First-principles data

Hf₄C₃Sb (P6₃/mmc, No. 194) by SG4 (remark: doubtful) -> density of states within about 0.4 eV of the Fermi energy 0.325 states/eV per atom